Calculated properties

formula & space group & system & functional & remark & result \\
\hline
zinc-blende GaP & F4̄3m & vacant gallium site paired with a sulfur atom occupying a phosphorus lattice site, charge state 0, S = 1, approximately C_3v symmetry & hybrid DFT (HSE06) & - & sum of Ga atomic spin populations 0.16 electrons; sum of P atomic spin populations 1.83 electrons; sum of S atomic spin populations 0.01 electrons \\
wurtzite GaN & P6₃mc & hydrogen interstitial paired with a tin atom occupying a gallium lattice site, +1 charge state, S = 1/2, symmetry close to Cs & PBEsol on HSE06 geometries & this charge is never the stable one & sum of Ga atomic spin populations 0.07 electrons; sum of H atomic spin populations 0.05 electrons; sum of N atomic spin populations 0.52 electrons; sum of Sn atomic spin populations 0.35 electrons \\
InGaZnO₄ & P2/m & tungsten atom occupying an indium lattice site paired with a magnesium atom occupying a zinc lattice site, Ga and Zn ordered in rows, charge +1, spin 1, on the In site with 6 O at a mean 2.19 Å, about C1 symmetry & DD-PBE0 on HSE06 geometries & sensitive to the k-mesh & sum of Ga atomic spin populations 0.01 electrons; sum of In atomic spin populations 0.07 electrons; sum of Mg atomic spin populations 0.00 electrons; sum of O atomic spin populations 0.38 electrons; sum of W atomic spin populations 1.53 electrons; sum of Zn atomic spin populations 0.01 electrons \\
β-Ga₂O₃ & - & vacant gallium site paired with a hafnium atom occupying a gallium lattice site, charge 0, spin 1, on the Ga site with 4 O at a mean 1.84 Å and the Ga site with 4 O at a mean 1.84 Å, about C2h symmetry & PBEsol on HSE06 geometries & - & sum of Ga atomic spin populations -0.03 electrons; sum of Hf atomic spin populations 0.00 electrons; sum of O atomic spin populations 2.03 electrons \\